First-principles data

| formula | case | functional | remark | result |
|---|---|---|---|---|
| the aqueous cleavage of the Si-N bond of SiF3-NHSi(OH)3 (a cluster model of silicon nitride) by acid hydrolysis with H3O⁺ | 3 further explicit waters, etchant at 1 mol/L, associative path | ωB97M-V/C-PCM//B3LYP-D4 | this method missed its lab check | ΔG(separated reactants → adduct IM3) at 25 °C 25.8 kJ/mol; G(TS4) − G(separated reactants) for Si-N cleavage at 25 °C 37.7 kJ/mol; ΔG of the product complex vs. separated reactants (25 °C) -30.9 kJ/mol |
| the aqueous oxidation of the Cd-Te bond of Cd(OH)(H2O)2-TeH (a cluster model of CdTe) by H2O2 | 3 further explicit waters, etchant at 1 mol/L, multistep oxidation | r²SCAN-D4/SMD//B3LYP-D4 | this method missed its lab check; a structure keeps a stray imaginary mode; includes the metal's uptake of water; the metal may hold too few waters | Gibbs energy of the third intermediate relative to the separated reactants (with the bond whole and a new group other than water on the metal after the oxidant has split, 25 °C) -193.0 kJ/mol; Gibbs energy of the fourth transition state relative to the separated reactants (Te-O forms and 2 H transfers, 25 °C) -184.1 kJ/mol; Gibbs energy of the fourth intermediate relative to the separated reactants (with the bond whole and a new group other than water on the metal after the oxidant has split, 25 °C) -191.9 kJ/mol; Gibbs energy change from the isolated reactants to the fifth transition state (H transfer) at 25 °C -197.7 kJ/mol; Gibbs energy of the fifth intermediate relative to the separated reactants (with the bond whole and a new group other than water on the metal after the oxidant has split, 25 °C) -207.5 kJ/mol; Gibbs energy of the sixth transition state relative to the separated reactants (2 H transfers, 25 °C) -193.7 kJ/mol |
| Si-O bond-breaking step in the wet etch of SiF3-OSn(OH)3 (cluster model of Sn silicate) by aqueous F⁻ | 3 further explicit waters, etchant at 1 mol/L, associative path | LC-ωPBE-D3(BJ)/SMD//B3LYP-D4 | this method missed its lab check; includes the metal's uptake of water; the metal may hold too few waters; forms with a further bridge, which can be much lower, were left out | ΔG(separated reactants → adduct IM3) at 25 °C -65.7 kJ/mol; ΔG for forming the fourth intermediate, an adduct, from the isolated reactants at 25 °C -63.7 kJ/mol; Gibbs energy change from the separated reactants to the fifth transition state (Si–O bond rupture) at 25 °C -30.1 kJ/mol; ΔG of the product complex vs. separated reactants (25 °C) -43.9 kJ/mol |